Calculated properties

Formula  Symmetry  System  Theory  Result
SnGeSi  I-4m2, no. 119  neutral point defect V_Ge, 30-atom cell, from the pure elements  MACE-MPA-0 (machine-learned potential)  formation enthalpy 1.48 eV
Nb2CuSe6  C2/m, no. 12  2D form, 1 layer  rVV10  energy of cleavage 0.44 J m-2